Simulation summary

* WMn2Pt in P4/mmm: PET-OMat-S (machine-learned potential) ΔH<sub>f</sub> -0.1 eV per atom